Calculated properties

Within HSE06, the (100) surface of Zn5S2Te3 (I-4m2) (4.1 Å film) is found to have a computed minimum vertical band gap of 2.575 eV.
The (010) surface of Ca2AlTaO6 (P21/c) (5.4 Å film) was studied in rev-vdW-DF2, where its computed minimum vertical band gap equals 3.034 eV.
A (11-20) slab of trigonal CaMgCu2P2 (P-3m1) (film thickness 7.9 Å) was studied in r2SCAN, where its computed minimum vertical band gap equals 0.638 eV.
A (11-20) slab of trigonal PbGeTeO6 (P312) (film thickness 5.1 Å) was studied in HSE06, where its computed minimum vertical band gap equals 4.646 eV.
Within PBEsol, a (11-20) slab of hexagonal BaCeN2 (P63/mmc) (film thickness 3.6 Å) (remark: doubtful: this method may have relaxed the cell to another structure than the given one) is found to have a computed minimum vertical band gap of 0.325 eV.
Within vdW-DF, a (110) slab of cubic mercuric fluoride (film thickness 9.8 Å) is found to have a computed minimum vertical band gap of 1.532 eV.
hexagonal In3P2As (P63mc) was studied in HSE06, where its computed minimum vertical band gap equals 1.082 eV.
Within r2SCAN, the (101) surface of SrGaAlS4 (P4/nbm) (9.2 Å film) is found to have a computed minimum vertical band gap of 3.009 eV.
Within PBEsol+D3(BJ), a (11-20) film of SrHgO2 (about 12 Å thick, with Cd for the outermost Hg) is found to have a computed minimum vertical band gap of 2.395 eV.
Within HSE06, a (001) slab of orthorhombic RaAg2SiSe4 (I222) (film thickness 8.4 Å) is found to have a computed minimum vertical band gap of 2.578 eV.
orthorhombic K2CuVSe4 (Fddd) was studied in HSE06, where its computed minimum vertical band gap equals 2.104 eV.
Within r2SCAN, a (11-20) slab of rhombohedral ordered In0.6Ga0.4P0.2Sb0.8 (R3m) (film thickness 4.4 Å) is found to have a computed minimum vertical band gap of 1.674 eV.
A (11-20)-oriented film of ScCuO2 (~10 Å thick, outermost Sc replaced by Al) was studied in HSEsol, where its computed minimum vertical band gap equals 3.606 eV.
A 2D sheet of monoclinic TaOI2 (C2/m) (1-layer) was studied in mTASK, where its computed minimum vertical band gap equals 1.856 eV.
Within HSE06, a (11-20) slab of rhombohedral SrCaNF (R3m) (film thickness 10.8 Å) is found to have a computed minimum vertical band gap of 1.614 eV.
Within HSE06, a (100) slab of tetragonal sodium tetrathiotantalate (Na3TaS4) (I-42m) (film thickness 9.2 Å) is found to have a computed minimum vertical band gap of 2.605 eV.